Calculated properties

HSE06 + spin-orbit coupling run on MoO3 in Pna21, holes finished: Seebeck coefficient at 600 K (doping 1e+18 per cm³) = 843 μV/K, Seebeck coefficient at 600 K (doping 1e+19 per cm³) = 645 μV/K, Seebeck coefficient at 600 K (doping 1e+20 per cm³) = 446 μV/K, Seebeck coefficient at 600 K (doping 1e+21 per cm³) = 248 μV/K
r2SCAN + spin-orbit coupling run on Ge7Si9 in P1, holes (remark: The undoped crystal's own electrons and holes change the coefficient by 10 μV/K or more up to 10¹⁹ per cm³ at 900 K, and the second set's often at heavier doping and lower temperature too. Those values hang on the gap, and on giving electrons and holes the same relaxation time. r2SCAN usually makes a gap too narrow. HSE06 gives these bands a gap of 1.00 eV) finished: Seebeck coefficient at 600 K (doping 1e+18 per cm³) = 554 μV/K, Seebeck coefficient at 600 K (doping 1e+19 per cm³) = 368 μV/K, Seebeck coefficient at 600 K (doping 1e+20 per cm³) = 190 μV/K, Seebeck coefficient at 600 K (doping 1e+21 per cm³) = 57 μV/K
r2SCAN + spin-orbit coupling run on KSb2 in C2/m, p-type carriers (remark: The undoped crystal's own electrons and holes change the coefficient by 10 μV/K or more up to 10¹⁹ per cm³ at 600 K and up to 10²⁰ at 900 K, and the second set's often at heavier doping and lower temperature too. Those values, of which some even have their sign reversed, hang on the gap, and on giving electrons and holes the same relaxation time. r2SCAN usually makes a gap too narrow. HSE06 gives these bands a gap of 0.64 eV) finished: Seebeck coefficient at 600 K (doping 1e+18 per cm³) = 70 μV/K, Seebeck coefficient at 600 K (doping 1e+19 per cm³) = 448 μV/K, Seebeck coefficient at 600 K (doping 1e+20 per cm³) = 273 μV/K, Seebeck coefficient at 600 K (doping 1e+21 per cm³) = 80 μV/K
HSE06 + spin-orbit coupling run on SrBi2ZrO6 in R3, electrons in the conduction band finished: Seebeck coefficient at 600 K (doping 1e+18 per cm³) = -673 μV/K, Seebeck coefficient at 600 K (doping 1e+19 per cm³) = -475 μV/K, Seebeck coefficient at 600 K (doping 1e+20 per cm³) = -279 μV/K, Seebeck coefficient at 600 K (doping 1e+21 per cm³) = -101 μV/K
HSE06 + spin-orbit coupling run on YAgS2 in P3m1, p-type carriers finished: Seebeck coefficient at 600 K (doping 1e+18 per cm³) = 710 μV/K, Seebeck coefficient at 600 K (doping 1e+19 per cm³) = 512 μV/K, Seebeck coefficient at 600 K (doping 1e+20 per cm³) = 315 μV/K, Seebeck coefficient at 600 K (doping 1e+21 per cm³) = 130 μV/K
HSE06 + spin-orbit coupling run on half-Heusler TiPdSn in F-43m, holes finished: Seebeck coefficient at 600 K (doping 1e+18 per cm³) = 578 μV/K, Seebeck coefficient at 600 K (doping 1e+19 per cm³) = 530 μV/K, Seebeck coefficient at 600 K (doping 1e+20 per cm³) = 335 μV/K, Seebeck coefficient at 600 K (doping 1e+21 per cm³) = 152 μV/K
r2SCAN + spin-orbit coupling run on CaAu2F12 in P-4m2, p-type carriers finished: Seebeck coefficient at 600 K (doping 1e+18 per cm³) = 782 μV/K, Seebeck coefficient at 600 K (doping 1e+19 per cm³) = 584 μV/K, Seebeck coefficient at 600 K (doping 1e+20 per cm³) = 386 μV/K, Seebeck coefficient at 600 K (doping 1e+21 per cm³) = 191 μV/K
HSE06 + spin-orbit coupling run on thallium pentaphosphide (TlP5) in Pmc21, p-type carriers finished: Seebeck coefficient at 600 K (doping 1e+18 per cm³) = 701 μV/K, Seebeck coefficient at 600 K (doping 1e+19 per cm³) = 503 μV/K, Seebeck coefficient at 600 K (doping 1e+20 per cm³) = 309 μV/K, Seebeck coefficient at 600 K (doping 1e+21 per cm³) = 137 μV/K
r2SCAN + spin-orbit coupling run on Ac2O3 in P-3m1, electrons finished: Seebeck coefficient at 600 K (doping 1e+18 per cm³) = -530 μV/K, Seebeck coefficient at 600 K (doping 1e+19 per cm³) = -342 μV/K, Seebeck coefficient at 600 K (doping 1e+20 per cm³) = -214 μV/K, Seebeck coefficient at 600 K (doping 1e+21 per cm³) = -134 μV/K
r2SCAN + spin-orbit coupling run on monoclinic yttrium niobate, p-type carriers finished: Seebeck coefficient at 600 K (doping 1e+18 per cm³) = 740 μV/K, Seebeck coefficient at 600 K (doping 1e+19 per cm³) = 542 μV/K, Seebeck coefficient at 600 K (doping 1e+20 per cm³) = 346 μV/K, Seebeck coefficient at 600 K (doping 1e+21 per cm³) = 172 μV/K
HSE06 + spin-orbit coupling run on BaSiTe3 in P-1, holes finished: Seebeck coefficient at 600 K (doping 1e+18 per cm³) = 604 μV/K, Seebeck coefficient at 600 K (doping 1e+19 per cm³) = 408 μV/K, Seebeck coefficient at 600 K (doping 1e+20 per cm³) = 225 μV/K, Seebeck coefficient at 600 K (doping 1e+21 per cm³) = 76 μV/K
HSE06 + spin-orbit coupling run on rock-salt sodium iodide, p-type carriers finished: Seebeck coefficient at 600 K (doping 1e+18 per cm³) = 700 μV/K, Seebeck coefficient at 600 K (doping 1e+19 per cm³) = 502 μV/K, Seebeck coefficient at 600 K (doping 1e+20 per cm³) = 307 μV/K, Seebeck coefficient at 600 K (doping 1e+21 per cm³) = 136 μV/K